Calculations on CuRhSb$_{2}$Sr (#129) with r2SCAN yield a ΔH$_{f}$ of -0.67 eV atom⁻¹.
Calculations on the (3 1 1) facet of Ag (4.9 Å film) with PBEsol+D3(BJ) yield a density of states N(E) averaged over approximately E$_{F}$ ± 0.2 eV of 0.309 states/eV per atom.
With optB88-vdW, we obtain for AsIn$_{7}$PSb$_{5}$ (#1) a theoretical E$_{gap}$ (HOMO-LUMO) of 0.000 eV.
With r2SCAN+SOC, we obtain for FrAgSnCl5F (P1) (remark: doubtful) a directionally averaged hole effective mass (harmonic mean) of 7.674 m_0.
With r2SCAN, we obtain for the (110) surface of WMo2Cr (F-43m) (4.3 Å film) (remark: doubtful) a WF of 4.61 eV.
With r2SCAN+rVV10, we obtain for the (1 1 0) facet of AgAl$_{4}$Ni$_{3}$ (#123) (6.1 Å film) (remark: doubtful) a density of states N(E) averaged over approximately E$_{F}$ ± 0.2 eV of 0.416 states/eV per atom.
With HSE06, we obtain for Cr on the Zn site in wurtzite-stannite Cu$_{2}$S$_{4}$SiZn (1 in 4) (remark: doubtful) a theoretical largest E$_{g}$ near the Fermi energy of 1.532 eV. Experimentally, undoped Cu2S4SiZn (orthorhombic, wurtzite-derived, Pmn21) has a band gap of 3.04 eV.
With r2SCAN, we obtain for Cr on the Hf site in AlB2-type B$_{2}$Hf (1 in 8) a unit-cell edge length a of 3.119 Å, a c lattice constant of 3.449 Å, a mean dopant-site bond length (CN = 12) of 2.474 Å and a volume change per atom of -1.755 %.